Relaxed structures from a DFT study of interstitial H in amorphous In-Mg-Zn oxide (In:Mg:Zn = 3:1:2)

They can include metastable forms and reference structures, such as a clean host or a free molecule. Learned potentials proposed many of the starting structures, and made any amorphous part.

A periodic cell (HIn36Mg12O90Zn24, charge -1), relaxed in HSE06:
163
Lattice="12.78 0 0 0 12.78 0 0 0 12.78" pbc="T T T"
Zn 8.454 3.337 0.304
Zn 1.716 4.479 0.347
O 10.449 2.743 0.497
In 10.935 4.959 0.487
O 1.041 8.16 0.627
Zn 4.589 9.054 0.567
O 8.667 7.955 0.662
O 9.479 12.587 0.68
O 3.282 3.335 0.819
Mg 7.73 11.468 0.78
O 0.779 11.266 0.964
In 4.334 11.937 1.008
In 7.142 6.46 1.136
Mg 11.581 11.601 1.129
O 8.905 5.043 1.161
O 11.36 6.957 1.158
O 2.986 0.542 1.514
O 0.017 4.641 1.459
O 2.542 6.096 1.495
In 12.549 2.574 1.698
O 5.674 5.029 1.665
O 5.543 7.852 1.687
O 6.232 12.588 1.723
O 3.513 10.183 1.826
O 12.069 0.614 1.935
Zn 6.486 1.721 1.875
Mg 1.503 9.704 1.915
O 8.254 2.406 2.19
In 0.576 6.648 2.231
In 9.956 1.106 2.285
Mg 1.24 12.631 2.376
In 9.756 7.483 2.476
O 7.822 10.441 2.454
Zn 3.316 2.809 2.652
In 4.231 6.441 2.706
Zn 6.849 8.772 2.911
O 11.26 10.883 2.907
O 1.462 2.07 3.003
In 9.113 4.124 3.13
O 7.79 7.032 3.096
O 5.226 2.352 3.243
O 0.469 8.52 3.176
O 10.876 2.861 3.307
Zn 6.418 11.488 3.477
O 10.329 5.722 3.557
O 1.575 11.08 3.71
O 3.485 4.465 3.775
O 3.308 8.052 3.842
In 9.481 10.848 3.91
In 3.594 10.166 3.988
O 9.761 8.737 4.079
O 9.748 0.372 4.224
O 0.772 5.899 4.225
In 5.497 4.187 4.335
O 5.716 9.459 4.359
In 12.487 10.116 4.356
O 4.681 12.009 4.413
O 5.519 6.282 4.531
O 7.665 4.3 4.628
Zn 5.159 1.131 4.739
Zn 11.767 5.537 4.819
Zn 1.591 7.722 4.777
Mg 7.466 6.332 4.864
In 1.592 2.051 5.009
O 7.742 11.446 4.975
In 10.933 2.011 5.201
Zn 2.336 5.12 5.186
Mg 4.517 7.718 5.472
Zn 8.415 0.327 5.739
O 12.71 1.158 5.704
O 3.397 1.355 5.679
O 10.693 10.499 5.795
O 0.483 8.909 5.887
O 6.646 1.238 6.041
O 2.89 6.711 6.148
In 10.006 8.403 6.109
In 6.65 10.136 6.14
Zn 7.571 3.015 6.22
O 11.399 3.997 6.18
O 3.455 9.934 6.216
O 5.309 3.607 6.333
O 11.226 6.707 6.28
O 1.76 3.582 6.402
O 9.348 2.005 6.49
O 8.43 6.893 6.517
In 3.736 12.139 6.478
O 5.765 8.381 6.987
Zn 1.645 9.921 7.037
In 9.767 5.264 7.079
Mg 3.595 2.807 7.163
Mg 12.681 7.664 7.347
O 8.384 9.546 7.284
O 1.806 11.852 7.312
Zn 0.271 0.311 7.372
O 5.556 11.435 7.351
In 0.087 4.009 7.719
O 8.047 4.217 7.673
In 9.986 10.917 7.783
O 8.477 12.558 7.81
In 6.449 0.411 8.017
Zn 2.785 6.195 7.982
Zn 4.374 9.304 7.985
O 11.268 12.643 7.999
O 11.052 8.716 8.056
O 3.878 0.85 8.249
In 5.888 4.423 8.164
O 0.715 6.024 8.199
In 7.403 7.893 8.245
In 9.853 1.339 8.434
O 3.739 4.44 8.427
O 1.127 8.836 8.578
O 10.617 5.599 8.939
O 6.207 2.462 9.018
O 11.262 2.818 9.007
O 3.653 7.654 9.049
O 6.464 6.164 9.083
O 0.818 0.926 9.181
Mg 10.501 7.463 9.431
In 2.414 12.339 9.373
Zn 12.309 9.558 9.5
O 3.808 10.564 9.467
O 1.034 3.81 9.61
O 10.698 10.79 9.778
Mg 12.066 12.308 9.816
Zn 4.61 1.47 9.919
O 8.706 7.534 9.989
O 6.317 8.948 10.005
O 6.105 0.102 10.146
Zn 10.168 4.078 10.088
O 0.759 11.079 10.121
In 0.154 5.776 10.249
In 2.487 9.04 10.18
Mg 2.994 4.263 10.263
O 9.106 1.245 10.42
Mg 7.823 5.775 10.472
In 5.088 7.047 10.524
In 5.726 10.878 10.545
In 12.742 2.319 10.585
In 7.326 2.146 10.717
O 12.027 7.734 10.654
O 8.442 4.011 11.026
O 3.731 2.586 11.091
O 4.611 5.116 11.081
O 11.833 0.615 11.361
O 11.567 4.657 11.363
Zn 9.796 10.909 11.422
O 1.828 5.608 11.474
O 2.835 12.524 11.49
In 7.855 8.569 11.628
H 1.679 9.452 11.69
O 7.952 10.641 11.733
O 3.846 8.149 11.806
O 6.793 6.727 11.852
Zn 1.288 11.321 11.968
Zn 10.177 1.11 12.092
In 2.631 1.567 12.513
O 0.84 2.6 12.544
Zn 2.458 7.097 12.585
In 11.972 8.453 12.605
O 11.077 10.218 12.627
O 5.383 10.691 12.558
O 6.587 2.568 12.657
In 5.011 4.033 12.717

A periodic cell (HIn36Mg12O90Zn24, charge -1), relaxed in r2SCAN:
163
Lattice="12.78 0 0 0 12.78 0 0 0 12.78" pbc="T T T"
Zn 8.461 3.314 0.235
Zn 1.696 4.468 0.436
In 10.966 4.975 0.432
O 10.533 2.722 0.453
Zn 4.741 9.127 0.626
O 8.692 7.958 0.689
O 9.508 12.541 0.7
Mg 7.716 11.422 0.818
O 3.26 3.431 0.927
O 11.535 6.98 0.992
O 0.743 11.349 0.974
O 8.915 5.047 1.085
In 7.178 6.448 1.141
Mg 11.523 11.601 1.14
In 4.404 12.016 1.165
Mg 1.645 9.702 1.414
O 0.02 4.603 1.502
O 2.446 6.328 1.486
O 3.005 0.604 1.603
In 12.491 2.552 1.681
O 5.662 5.042 1.73
O 5.589 7.843 1.723
O 3.537 10.2 1.806
O 12.028 0.609 1.944
Zn 6.478 1.779 1.86
O 6.317 12.623 1.856
O 8.28 2.42 2.095
In 9.921 1.067 2.319
In 0.495 6.526 2.339
In 9.869 7.521 2.382
Mg 1.19 12.628 2.446
O 7.86 10.393 2.518
O 0.516 8.583 2.582
Zn 3.255 2.752 2.708
In 4.178 6.482 2.705
O 1.394 2.054 3.023
In 9.159 4.148 3.045
Zn 6.867 8.742 2.982
O 11.256 11.081 2.963
O 5.171 2.334 3.218
O 10.583 5.675 3.238
O 7.918 7.065 3.156
O 10.849 2.827 3.335
Zn 6.421 11.477 3.524
O 3.387 4.52 3.765
O 1.548 11.113 3.796
O 3.261 8.032 3.899
O 10.275 8.76 3.955
In 3.489 10.152 3.961
In 9.494 10.874 3.964
In 12.492 9.91 4.055
In 5.464 4.215 4.192
O 9.639 0.386 4.277
O 0.761 5.943 4.353
O 5.666 9.42 4.377
O 4.63 11.99 4.36
O 7.65 4.279 4.467
O 5.468 6.317 4.531
Zn 5.096 1.117 4.709
Zn 11.709 5.437 4.793
Mg 7.401 6.285 4.862
Zn 1.667 7.66 4.889
In 1.487 2.106 5.027
O 7.699 11.409 5.013
In 10.828 1.977 5.244
Zn 2.411 5.125 5.323
Mg 4.513 7.783 5.541
O 3.293 1.306 5.642
O 0.4 8.835 5.735
Zn 8.35 0.252 5.849
O 12.645 1.245 5.857
O 10.502 10.501 5.856
O 6.548 1.162 6.032
Zn 7.472 2.897 6.029
In 9.889 8.432 6.032
O 11.291 3.959 6.144
O 11.013 6.659 6.112
O 5.176 3.616 6.181
O 3.39 9.883 6.199
In 6.597 10.106 6.168
O 2.847 6.754 6.31
O 8.332 6.973 6.447
In 3.647 12.092 6.388
O 1.733 3.614 6.455
O 9.26 1.952 6.576
In 9.645 5.249 7.023
Zn 1.572 9.849 6.982
Mg 3.581 2.753 7.07
O 5.691 8.405 7.077
O 7.834 4.295 7.24
Mg 12.466 7.572 7.191
O 8.298 9.551 7.33
Zn 0.266 0.205 7.381
O 5.431 11.379 7.375
O 1.8 11.764 7.402
In 12.752 3.892 7.739
In 9.916 10.843 7.856
O 8.392 12.491 7.883
In 5.92 4.399 8.029
O 10.972 8.617 7.995
O 11.263 12.557 8.042
In 6.315 0.39 8.09
Zn 4.437 9.543 8.117
O 3.973 0.874 8.245
Zn 2.48 6.978 8.153
O 12.392 5.901 8.28
In 7.384 7.88 8.268
In 9.809 1.232 8.489
O 1.124 8.609 8.45
O 3.988 3.879 8.654
O 6.423 2.427 8.972
O 11.279 2.712 9.046
O 9.653 5.437 9.078
O 6.432 6.125 9.101
O 0.825 0.761 9.229
O 3.71 8.041 9.198
H 2.077 5.958 9.272
Mg 10.502 7.195 9.315
Zn 12.278 9.328 9.432
In 2.597 12.414 9.425
Zn 4.518 2.168 9.608
O 1.056 3.742 9.585
O 3.866 10.722 9.706
O 10.778 10.666 9.803
Mg 12.156 12.113 9.779
O 8.753 7.672 9.945
Zn 10.097 3.873 10.145
O 6.356 8.982 10.076
O 6.204 0.103 10.229
Mg 2.938 4.445 10.258
In 0.203 5.746 10.263
Mg 8.005 5.714 10.322
O 0.877 10.78 10.274
O 9.214 1.159 10.521
In 2.438 9.257 10.464
In 0.027 2.219 10.595
In 5.162 7.165 10.55
O 11.954 7.661 10.582
In 5.872 10.917 10.696
In 7.291 1.906 10.811
O 8.355 3.844 11.081
O 3.827 2.777 11.222
O 11.494 4.65 11.273
O 4.294 5.471 11.368
Zn 9.841 10.865 11.426
O 12.021 0.349 11.451
O 2.674 12.659 11.535
In 7.95 8.542 11.621
O 1.67 5.567 11.659
O 7.997 10.643 11.748
O 6.904 6.648 11.815
O 3.927 8.357 11.855
Zn 0.921 11.87 11.982
Zn 10.317 1.026 12.136
O 1.398 8.72 12.386
O 0.837 2.559 12.543
Zn 2.651 7.025 12.459
In 12.11 8.505 12.472
In 2.727 1.662 12.578
O 6.491 2.532 12.716
In 4.994 4.081 12.698
O 11.024 10.158 12.716
O 5.559 10.801 12.744

A periodic cell (HIn36Mg12O90Zn24, charge -1), relaxed in HSE06:
163
Lattice="12.78 0 0 0 12.78 0 0 0 12.78" pbc="T T T"
Zn 8.466 3.326 0.224
O 10.559 2.741 0.445
Zn 1.678 4.449 0.4
In 10.967 4.988 0.45
Zn 4.753 9.139 0.629
O 8.698 7.935 0.692
O 9.533 12.543 0.718
Mg 7.754 11.421 0.846
O 3.253 3.43 0.908
O 11.549 6.982 1.018
O 0.746 11.35 0.961
O 8.919 5.043 1.091
In 7.179 6.449 1.143
Mg 11.53 11.588 1.165
In 4.441 12.017 1.238
Mg 1.665 9.719 1.406
O 0.023 4.596 1.499
O 2.466 6.328 1.49
O 3.01 0.584 1.555
In 12.497 2.547 1.665
O 5.652 5.062 1.693
O 5.599 7.852 1.728
O 3.555 10.205 1.821
O 12.04 0.613 1.941
Zn 6.489 1.793 1.86
O 6.344 12.626 1.881
O 8.303 2.407 2.076
In 9.936 1.059 2.336
In 0.528 6.521 2.329
In 9.862 7.507 2.397
Mg 1.213 12.624 2.42
O 0.542 8.576 2.546
O 7.882 10.393 2.538
Zn 3.256 2.81 2.706
In 4.198 6.487 2.704
O 1.412 2.063 3.025
In 9.156 4.13 3.034
Zn 6.879 8.739 2.993
O 11.265 11.082 2.994
O 5.174 2.352 3.223
O 10.555 5.661 3.246
O 7.915 7.056 3.155
O 10.841 2.816 3.343
Zn 6.443 11.466 3.551
O 3.408 4.546 3.77
O 1.569 11.101 3.765
O 3.278 8.026 3.906
O 10.265 8.753 3.959
In 12.534 9.894 4.001
In 3.503 10.138 3.966
In 9.507 10.864 3.99
In 5.463 4.218 4.222
O 9.642 0.387 4.284
O 0.755 5.949 4.337
O 4.625 11.994 4.347
O 7.645 4.262 4.445
O 5.683 9.433 4.389
O 5.484 6.312 4.534
Zn 5.096 1.126 4.714
Zn 11.701 5.441 4.79
Mg 7.415 6.269 4.861
Zn 1.68 7.648 4.903
In 1.483 2.07 5.026
O 7.709 11.395 5.038
In 10.822 1.983 5.251
Zn 2.397 5.115 5.327
Mg 4.519 7.768 5.548
O 3.288 1.294 5.647
O 0.386 8.838 5.694
O 12.632 1.229 5.83
Zn 8.354 0.246 5.863
O 10.444 10.487 5.893
O 6.553 1.167 6.04
Zn 7.495 2.895 6.036
In 9.888 8.431 6.04
O 11.002 6.656 6.113
O 5.163 3.617 6.191
O 11.285 3.96 6.158
O 3.387 9.893 6.187
In 6.594 10.104 6.188
O 2.849 6.745 6.311
O 1.714 3.591 6.438
O 8.332 6.993 6.441
In 3.649 12.083 6.375
O 9.274 1.95 6.595
In 9.642 5.267 7.029
Zn 1.56 9.848 6.952
Mg 3.574 2.748 7.069
O 5.678 8.41 7.091
O 7.815 4.337 7.204
Mg 12.446 7.577 7.188
Zn 0.236 0.177 7.353
O 8.264 9.553 7.371
O 5.423 11.393 7.361
O 1.801 11.765 7.374
In 12.747 3.898 7.742
In 9.877 10.837 7.879
O 8.386 12.504 7.898
In 5.918 4.394 8.029
O 10.95 8.598 8.004
O 11.24 12.542 8.042
In 6.313 0.39 8.092
Zn 4.434 9.547 8.136
Zn 2.452 7.013 8.155
O 3.969 0.871 8.251
O 12.406 5.894 8.277
In 7.375 7.873 8.272
O 1.093 8.594 8.387
In 9.817 1.225 8.505
O 3.988 3.877 8.645
O 6.421 2.427 8.974
O 11.278 2.712 9.065
O 9.643 5.448 9.068
O 6.417 6.127 9.097
O 0.807 0.736 9.19
H 2.075 5.93 9.249
O 3.678 8.062 9.23
Mg 10.487 7.201 9.342
Zn 12.284 9.311 9.426
In 2.585 12.414 9.39
Zn 4.513 2.176 9.6
O 1.04 3.735 9.584
O 3.867 10.741 9.72
O 10.764 10.658 9.801
Mg 12.147 12.092 9.763
O 8.732 7.67 9.955
O 6.341 8.992 10.099
O 6.232 0.093 10.22
Zn 10.108 3.897 10.158
Mg 2.939 4.454 10.246
Mg 7.992 5.717 10.321
In 0.198 5.75 10.259
O 0.871 10.749 10.262
O 9.208 1.181 10.528
In 2.464 9.289 10.508
In 0.056 2.177 10.56
In 5.156 7.172 10.553
O 11.96 7.671 10.592
In 5.879 10.927 10.716
In 7.29 1.914 10.804
O 8.347 3.85 11.071
O 3.831 2.783 11.221
O 11.448 4.758 11.281
O 12.015 0.345 11.421
O 4.3 5.472 11.352
Zn 9.857 10.828 11.447
O 2.6 12.714 11.468
O 1.666 5.573 11.643
In 7.939 8.527 11.633
O 6.894 6.654 11.82
O 8.009 10.613 11.787
O 3.933 8.354 11.87
Zn 0.895 11.886 11.965
Zn 10.328 1.033 12.142
O 1.407 8.724 12.386
O 0.835 2.547 12.519
Zn 2.654 7.017 12.461
In 12.127 8.489 12.487
In 2.732 1.663 12.562
O 6.487 2.544 12.703
In 4.984 4.087 12.687
O 11.055 10.144 12.732
O 5.538 10.83 12.746

A periodic cell (HIn36Mg12O90Zn24, charge -1), relaxed in r2SCAN:
163
Lattice="12.78 0 0 0 12.78 0 0 0 12.78" pbc="T T T"
Zn 8.434 3.36 0.277
Zn 1.667 4.425 0.312
O 10.382 2.7 0.471
In 10.952 4.919 0.579
Zn 4.742 9.214 0.61
O 9.47 12.537 0.634
O 8.726 7.941 0.676
Mg 7.639 11.41 0.785
O 3.282 3.469 0.944
O 0.642 11.468 1.021
In 4.289 12.132 0.976
O 11.532 6.927 1.072
Mg 1.809 9.89 1.054
Mg 11.406 11.614 1.085
O 8.882 5.062 1.172
In 7.179 6.513 1.222
O 2.526 6.27 1.43
O 0.065 4.576 1.54
In 12.621 2.502 1.729
O 5.699 5.079 1.784
O 5.599 7.926 1.751
Zn 6.425 1.754 1.898
O 3.632 10.311 1.889
O 6.286 12.615 1.886
O 11.868 0.658 1.966
In 9.818 1.164 2.232
O 8.173 2.482 2.228
O 0.598 8.633 2.227
In 0.624 6.547 2.287
In 9.891 7.515 2.401
O 7.957 10.426 2.534
In 4.22 6.516 2.711
Zn 3.261 2.995 2.77
Mg 0.442 12.268 2.871
O 1.572 1.962 2.974
Zn 6.866 8.841 3.014
O 11.457 11.13 3.036
In 9.112 4.165 3.146
O 7.954 7.183 3.208
O 5.147 2.403 3.268
O 10.838 2.876 3.31
O 10.505 5.69 3.371
Zn 6.445 11.535 3.532
O 3.456 4.621 3.811
O 3.249 8.012 3.905
O 10.494 8.731 3.95
In 12.567 9.612 3.913
In 3.488 10.134 3.959
In 9.579 10.922 3.978
O 1.497 10.981 3.976
O 9.612 0.371 4.194
In 5.503 4.249 4.326
O 0.795 5.931 4.292
O 5.666 9.4 4.448
O 4.63 11.989 4.413
O 5.546 6.347 4.544
Zn 5.1 1.127 4.719
O 7.686 4.362 4.666
Zn 11.773 5.41 4.803
Mg 7.462 6.382 4.9
In 1.557 1.94 5.014
Zn 1.762 7.552 5.025
O 7.692 11.404 5.043
In 10.872 1.944 5.164
Zn 2.353 5.02 5.335
O 12.639 0.879 5.362
Mg 4.543 7.772 5.533
O 3.369 1.312 5.717
O 0.402 8.697 5.734
Zn 8.308 0.312 5.775
O 10.37 10.452 5.902
O 6.566 1.274 6.025
In 10.061 8.372 6.076
Zn 7.535 3.005 6.203
O 11.419 3.878 6.161
O 11.191 6.579 6.232
O 3.403 9.793 6.243
In 6.551 10.134 6.235
O 5.192 3.642 6.32
O 2.977 6.609 6.272
O 1.695 3.482 6.426
In 3.651 12.039 6.371
O 9.29 1.99 6.481
O 8.449 6.952 6.513
Zn 1.53 9.824 6.907
Zn 0.082 0.081 7.093
In 9.75 5.202 7.062
O 5.652 8.367 7.125
Mg 3.531 2.772 7.22
O 1.728 11.748 7.199
Mg 12.639 7.53 7.345
O 5.414 11.457 7.393
O 8.195 9.56 7.46
O 7.981 4.247 7.628
In 0.014 3.86 7.829
In 9.728 10.928 7.844
O 8.302 12.623 7.878
O 11.107 12.566 7.888
In 6.256 0.48 8.035
O 11.006 8.557 8.017
In 5.836 4.418 8.148
Zn 2.751 6.204 8.136
Zn 4.224 9.289 8.12
O 0.701 5.918 8.219
O 3.841 0.924 8.302
In 7.343 7.838 8.284
In 9.795 1.339 8.444
O 3.707 4.424 8.538
O 1.052 8.818 8.518
O 0.61 0.783 8.839
O 10.657 5.453 8.918
O 6.17 2.479 9.047
O 11.282 2.707 9.076
O 6.375 6.121 9.169
O 3.493 7.708 9.208
In 2.317 12.333 9.228
Mg 10.45 7.326 9.402
Zn 12.202 9.447 9.429
O 3.736 10.631 9.625
O 1.068 3.696 9.684
Mg 12.036 12.197 9.662
O 10.672 10.72 9.752
Zn 4.479 1.573 9.982
O 8.674 7.413 9.981
O 6.33 8.937 10.064
O 6.017 0.156 10.238
Zn 10.196 3.948 10.162
O 0.784 10.934 10.216
In 0.058 5.726 10.266
Mg 2.965 4.318 10.383
In 2.25 9.166 10.368
O 9.115 1.164 10.461
Mg 7.783 5.695 10.517
In 0.34 1.995 10.614
In 5.074 7.168 10.586
O 11.934 7.7 10.598
In 5.889 10.89 10.649
In 7.28 2.025 10.767
O 2.077 0.615 11.048
O 8.412 3.922 11.011
O 3.93 2.76 11.279
O 11.928 0.382 11.372
O 11.466 4.706 11.425
O 4.308 5.431 11.412
Zn 9.849 10.909 11.444
O 1.692 5.58 11.52
H 3.35 11.013 11.473
In 7.933 8.515 11.625
O 7.999 10.606 11.663
O 6.805 6.69 11.914
O 3.918 8.374 11.861
Zn 0.973 11.957 11.988
Zn 10.268 1.093 12.052
O 1.343 8.623 12.252
O 2.836 11.027 12.289
Zn 2.661 7.011 12.426
In 12.096 8.464 12.561
O 0.955 2.518 12.668
O 6.581 2.591 12.717
O 10.964 10.104 12.736
O 5.66 10.84 12.726
In 2.912 1.557 12.758
In 5.035 4.104 12.769

A periodic cell (HIn36Mg12O90Zn24, charge -1), relaxed in HSE06:
163
Lattice="12.78 0 0 0 12.78 0 0 0 12.78" pbc="T T T"
Zn 8.434 3.366 0.276
Zn 1.672 4.406 0.301
O 10.385 2.705 0.469
In 10.956 4.906 0.574
Zn 4.731 9.217 0.607
O 8.728 7.924 0.676
O 9.487 12.542 0.65
Mg 7.646 11.407 0.807
O 3.298 3.461 0.928
O 0.624 11.449 1.014
In 4.289 12.127 0.975
O 11.535 6.913 1.075
Mg 1.803 9.885 1.05
Mg 11.391 11.599 1.09
O 8.895 5.06 1.175
In 7.179 6.516 1.216
O 2.53 6.272 1.437
O 0.06 4.563 1.527
In 12.653 2.492 1.736
O 5.692 5.103 1.741
O 5.604 7.932 1.748
Zn 6.435 1.747 1.916
O 3.625 10.321 1.893
O 6.274 12.606 1.898
O 11.887 0.662 1.982
In 9.838 1.169 2.236
O 8.188 2.472 2.218
O 0.608 8.608 2.223
In 0.63 6.53 2.277
In 9.889 7.493 2.402
O 7.972 10.427 2.546
In 4.235 6.524 2.707
Zn 3.289 3.03 2.764
Mg 0.422 12.219 2.855
O 1.584 2.039 3.004
Zn 6.874 8.834 3.014
O 11.445 11.113 3.041
In 9.107 4.156 3.136
O 7.956 7.178 3.201
O 5.165 2.426 3.291
O 10.828 2.875 3.317
O 10.481 5.683 3.389
Zn 6.42 11.51 3.547
O 3.481 4.652 3.812
O 3.271 8.021 3.905
O 10.512 8.711 3.937
In 12.565 9.587 3.886
In 3.48 10.142 3.959
In 9.569 10.929 3.982
O 1.482 10.957 3.96
O 9.624 0.372 4.19
O 0.793 5.938 4.276
In 5.501 4.265 4.363
O 5.682 9.447 4.438
O 4.594 12.002 4.423
O 5.563 6.357 4.546
O 7.681 4.361 4.646
Zn 5.088 1.141 4.738
Zn 11.771 5.41 4.802
Mg 7.479 6.381 4.896
In 1.556 1.945 5.027
Zn 1.77 7.555 5.013
O 7.685 11.414 5.048
In 10.868 1.959 5.165
Zn 2.349 5.024 5.327
O 12.634 0.926 5.403
Mg 4.548 7.776 5.529
O 3.355 1.317 5.732
O 0.398 8.696 5.72
Zn 8.309 0.319 5.773
O 10.304 10.425 5.906
O 6.569 1.287 6.037
In 10.097 8.356 6.057
Zn 7.554 3.011 6.2
O 11.411 3.89 6.17
O 11.201 6.575 6.239
O 3.4 9.804 6.239
In 6.549 10.15 6.245
O 5.182 3.654 6.335
O 2.971 6.613 6.27
O 1.687 3.49 6.426
In 3.647 12.046 6.38
O 9.302 1.987 6.484
O 8.465 6.99 6.502
Zn 1.524 9.825 6.895
Zn 0.076 0.072 7.104
In 9.751 5.222 7.068
O 5.653 8.38 7.116
Mg 3.526 2.773 7.23
O 1.731 11.75 7.199
Mg 12.643 7.528 7.354
O 5.411 11.484 7.376
O 8.136 9.608 7.534
O 7.968 4.287 7.593
In 0.006 3.862 7.831
In 9.709 10.92 7.852
O 11.102 12.541 7.894
O 8.312 12.636 7.881
In 6.274 0.478 8.034
O 11.004 8.553 8.012
Zn 2.752 6.205 8.134
Zn 4.217 9.283 8.119
In 5.835 4.418 8.155
O 0.689 5.91 8.238
O 3.821 0.921 8.313
In 7.336 7.852 8.285
In 9.814 1.327 8.44
O 3.71 4.423 8.536
O 1.054 8.818 8.514
O 0.605 0.762 8.853
O 10.628 5.466 8.918
O 6.182 2.477 9.044
O 11.271 2.718 9.043
O 6.373 6.133 9.156
O 3.492 7.708 9.216
In 2.311 12.324 9.228
Mg 10.445 7.329 9.402
Zn 12.2 9.438 9.428
O 3.719 10.629 9.627
O 1.055 3.68 9.686
O 10.664 10.714 9.748
Mg 12.032 12.188 9.668
Zn 4.498 1.554 9.98
O 8.667 7.431 9.979
O 6.315 8.942 10.087
O 6.037 0.142 10.22
Zn 10.2 3.953 10.156
O 0.779 10.923 10.211
In 0.063 5.72 10.274
Mg 2.974 4.304 10.376
In 2.25 9.164 10.36
O 9.12 1.2 10.453
Mg 7.777 5.711 10.507
In 0.374 1.97 10.614
In 5.069 7.166 10.589
O 11.931 7.689 10.6
In 5.902 10.892 10.662
In 7.293 2.051 10.755
O 8.405 3.941 10.999
O 2.084 0.598 11.051
O 3.928 2.743 11.271
O 11.931 0.392 11.361
O 11.457 4.733 11.421
O 4.342 5.403 11.371
Zn 9.852 10.87 11.446
O 1.702 5.567 11.511
H 3.34 10.999 11.475
In 7.926 8.503 11.631
O 8.002 10.583 11.693
O 6.806 6.697 11.911
O 3.909 8.353 11.867
Zn 0.972 11.939 11.982
Zn 10.274 1.094 12.051
O 1.33 8.621 12.235
O 2.834 11.014 12.292
Zn 2.635 7.014 12.432
In 12.092 8.442 12.559
In 2.927 1.552 12.747
O 0.97 2.497 12.674
O 6.584 2.599 12.697
O 10.978 10.085 12.738
O 5.652 10.847 12.723
In 5.037 4.102 12.753

A periodic cell (In36Mg12O90Zn24), relaxed in r2SCAN:
162
Lattice="12.78 0 0 0 12.78 0 0 0 12.78" pbc="T T T"
Zn 8.481 3.333 0.237
Zn 1.669 4.492 0.287
O 10.471 2.704 0.449
In 10.958 4.948 0.436
O 8.719 7.928 0.623
Zn 4.7 9.136 0.572
O 9.521 12.523 0.668
Mg 7.731 11.426 0.77
O 3.247 3.446 0.858
O 11.514 6.942 0.989
O 0.748 11.374 0.953
O 8.913 5.058 1.094
Mg 11.529 11.615 1.139
In 7.177 6.485 1.184
Mg 1.66 9.713 1.3
O 2.45 6.296 1.396
O 0.039 4.605 1.457
In 4.495 11.998 1.477
O 3.022 0.599 1.563
In 12.535 2.556 1.686
O 5.691 5.04 1.724
O 5.564 7.873 1.715
Zn 6.508 1.831 1.842
O 3.513 10.148 1.798
O 6.481 12.694 1.759
O 12.032 0.625 1.942
O 8.284 2.466 2.141
In 9.92 1.094 2.276
In 0.533 6.525 2.303
In 9.88 7.551 2.369
O 0.497 8.591 2.422
Mg 1.214 12.623 2.426
O 7.894 10.375 2.497
Zn 3.278 2.764 2.65
In 4.181 6.448 2.662
O 1.433 2.05 3.009
Zn 6.809 8.786 2.998
O 11.293 11.07 2.967
In 9.166 4.167 3.079
O 7.933 7.14 3.15
O 5.194 2.338 3.205
O 10.872 2.854 3.303
O 10.541 5.715 3.312
Zn 6.599 11.559 3.457
O 3.455 4.507 3.695
O 1.582 11.116 3.803
O 3.252 7.99 3.873
O 4.705 11.974 3.855
O 10.36 8.736 3.975
In 12.569 9.858 3.968
In 3.507 10.11 3.954
In 9.543 10.857 3.986
O 9.648 0.378 4.229
In 5.499 4.181 4.245
O 0.79 5.927 4.3
O 5.541 6.272 4.477
O 5.63 9.32 4.463
Zn 5.14 1.003 4.624
O 7.709 4.316 4.589
Zn 11.746 5.48 4.801
Mg 7.46 6.325 4.842
In 1.545 1.951 5.011
Zn 1.728 7.587 4.975
O 7.714 11.379 5.03
In 10.858 1.987 5.191
Zn 2.4 5.029 5.213
Mg 4.577 7.689 5.46
O 3.394 1.228 5.601
O 12.635 1.15 5.748
O 0.423 8.799 5.701
Zn 8.35 0.293 5.766
O 10.428 10.487 5.909
O 6.581 1.226 5.955
Zn 7.526 2.993 6.148
O 11.375 3.956 6.146
In 9.987 8.4 6.062
O 2.982 6.616 6.198
O 11.161 6.643 6.226
O 3.343 9.96 6.208
In 6.546 10.105 6.197
O 5.239 3.606 6.268
O 1.783 3.509 6.38
O 9.277 1.989 6.508
O 8.396 6.934 6.482
In 3.563 12.115 6.513
Zn 1.475 9.911 6.93
In 9.726 5.237 7.043
O 5.612 8.363 7.094
Mg 3.575 2.776 7.16
O 5.426 11.517 7.246
Mg 12.612 7.602 7.292
Zn 0.13 0.269 7.385
O 8.214 9.537 7.401
O 1.657 11.809 7.354
O 7.976 4.238 7.592
In 0.071 3.925 7.688
In 9.796 10.89 7.863
O 8.347 12.573 7.853
In 6.326 0.455 7.985
Zn 2.75 6.179 8.047
O 10.976 8.623 8.006
O 11.157 12.569 8.046
In 5.855 4.412 8.102
O 0.69 5.972 8.118
Zn 4.171 9.243 8.053
O 3.785 0.903 8.248
In 7.31 7.851 8.267
In 9.778 1.31 8.452
O 3.726 4.421 8.472
O 1.028 8.846 8.508
O 10.621 5.516 8.912
O 6.19 2.449 8.995
O 11.242 2.735 9.026
O 6.359 6.124 9.136
O 0.688 0.803 9.205
O 3.456 7.673 9.151
Mg 10.407 7.386 9.381
Zn 12.192 9.453 9.434
In 2.365 12.308 9.379
O 3.731 10.567 9.535
O 1.036 3.741 9.572
O 10.661 10.686 9.816
Mg 12.031 12.173 9.802
Zn 4.53 1.515 9.918
O 8.632 7.444 9.972
Zn 10.114 4.004 10.067
O 6.27 8.959 10.064
O 6.014 0.119 10.169
In 0.042 5.728 10.161
Mg 2.934 4.319 10.297
In 2.252 9.141 10.327
O 0.794 10.884 10.29
O 9.129 1.167 10.484
Mg 7.746 5.718 10.508
In 5.032 7.152 10.536
In 12.728 2.269 10.608
O 11.927 7.674 10.566
In 7.278 2.011 10.739
In 5.658 10.887 10.682
O 8.396 3.937 10.984
O 3.86 2.719 11.147
O 11.56 4.505 11.315
O 4.279 5.402 11.349
O 2.658 12.707 11.413
O 11.967 0.398 11.472
O 1.659 5.617 11.454
Zn 9.797 10.87 11.495
In 7.849 8.54 11.61
O 7.94 10.621 11.712
O 3.853 8.398 11.78
O 6.746 6.697 11.891
Zn 0.908 11.933 11.977
Zn 10.248 1.037 12.102
O 1.342 8.716 12.304
Zn 2.581 7.053 12.398
O 0.858 2.573 12.525
In 12.071 8.483 12.492
In 2.738 1.639 12.561
O 6.566 2.607 12.662
In 5.009 4.097 12.715
O 11.023 10.158 12.726
O 5.481 10.848 12.749
